Calculated properties

1. LuTiGe (space group #129): PBEsol formation energy -0.7 eV/atom
2. 1T-HfSe2 (space group #164), -1.6% [1-100] uniaxial strain: vdW-DF3-opt1 (remark: without LO-TO splitting) highest optical phonon frequency at Γ 219 cm-1